Computed values

We ran PET-OMAD-S (machine-learned potential) on a neutral vacant Ag site in rhombohedral AgMg in R-3m (32-atom simulation cell, Mg-rich chemical potentials) and found that its formation enthalpy is 0.71 eV.
When rhombohedral Sn2Si2Ge3C in R3m is calculated with PBE (remark: doubtful: the cell and its end members may not have kept one structure), the ΔE_mix vs. R3m SnSiGe2 and R3m SnSiC2 is 115.4 meV per atom.
When P at the O position (next to 1 Cd and 3 Zn) in rhombohedral ordered Cd0.5Zn0.5O in R3m (7.14% P substitution) is calculated with PBE, the unit-cell parameter a is 3.493 Å, the unit-cell parameter c is 17.18 Å, the average bond length at the dopant site (4 nearest neighbors) is 2.400 Å and the ΔV_atom/V_atom is 3.550 %.
In the lab, AlSb (phase not stated) shows an ionisation energy of 5.22 eV (photothreshold). When a (10-10)-oriented surface of wurtzite aluminium antimonide (7.6-Å-thick slab) is calculated with PBE, the ionization potential (IP) is 4.91 eV.
We ran r2SCAN on the (100) surface of WAs2 in C2/m (8.0 Å film) and found that its E_vac − EF is 4.73 eV.
When a (11-20)-oriented surface of trigonal ordered Mg0.5Zn0.5O in P3m1 (6.6-Å-thick slab) is calculated with PET-OMat-S (machine-learned potential), the surface energy γ is 1.12 J m⁻².
When Ga at the Sn position in trigonal SnSi3C2Ge2 in P3m1 (1 in every 4 substituted) is calculated with PBE+D3, the density of states within about 0.4 eV of the Fermi energy is 0.115 states/eV per atom.
When monoclinic molybdenum(IV) telluride (MoTe2) in P2_1/m is calculated with rev-vdW-DF2, the density of states within about 0.4 eV of the Fermi energy is 0.350 states/eV per atom.